Hf3 S4 Se2 in P3m1, no. 156; LDA (VWN) (remark: doubtful: it includes the strain energy of another functional's geometry); energy relative to the P-3m1 ordering with 17% unlike pairs: -3.799 meV/atom